Cd₃MgBa₄ in Im-3m; BEEF-vdW; density of states within about 0.4 eV of the Fermi level: 0.917 states/eV per atom; shear modulus (Hill average): 11.55 GPa; Young's modulus (Hill average): 28.70 GPa; energy of mixing from BaMg and BaCd in the Pmma structure: 4.325 meV/atom; Poisson's ratio (Hill average): 0.242; longitudinal speed of sound in a polycrystal: 2.677 km/s
Al₅CuTi in R3m, germanium substituting for aluminum (Ge_Al) (site 4 of 5), site fraction 1/20; GGA-PBEsol; density of states within about 0.4 eV of the Fermi level: 0.583 states/eV per atom
Al₃Ni₂Mn in P4/mmm; HISS; density of states within about 0.4 eV of the Fermi level: 0.249 states/eV per atom; spin polarisation near the Fermi level: 0.75 %; largest spin moment on one atom: 4.296 μB
InScMgCa in F-43m, yttrium substituting for scandium (Y_Sc), site fraction 1/8; r²SCAN; density of states within about 0.4 eV of the Fermi level: 0.602 states/eV per atom
L12 Ni₃Si, titanium substituting for silicon (Ti_Si), site fraction 1/8; optB88-vdW; density of states within about 0.4 eV of the Fermi level: 0.633 states/eV per atom
Zr₃Hf₂C₂N₃ in R3m; vdW-DF-cx (remark: doubtful); density of states within about 0.4 eV of the Fermi level: 0.223 states/eV per atom
AlCo₄Sc in F-43m, nickel substituting for cobalt (Ni_Co), site fraction 1/16; SOGGA11; density of states within about 0.4 eV of the Fermi level: 1.271 states/eV per atom; spin polarisation near the Fermi level: -35.13 %; net spin moment of the cell: 10.43 μB; largest spin moment on one atom: 0.803 μB
Ir₂CaBaN₂ in P-4m2; v2-sregTM; density of states within about 0.4 eV of the Fermi level: 0.331 states/eV per atom
CuTi₃ in Pm-3m, tantalum substituting for titanium (Ta_Ti), site fraction 1/24; AM05; density of states within about 0.4 eV of the Fermi level: 1.453 states/eV per atom
Pd₉ZrLa₂ in P4/mmm, neutral vacancy on the lanthanum sublattice (V_La), 24-atom host supercell; r²SCAN; density of states within about 0.4 eV of the Fermi level: 0.451 states/eV per atom
CuCa₂O₃ in Immm, cadmium substituting for calcium (Cd_Ca), site fraction 1/10; HSE; density of states within about 0.4 eV of the Fermi level: 0.097 states/eV per atom
TbB₁₂ in Fm-3m; HISS (remark: doubtful: the run may have ended in a false, metastable or unconverged electronic or spin state); density of states within about 0.4 eV of the Fermi level: 0.189 states/eV per atom; largest spin moment on one atom: 6.339 μB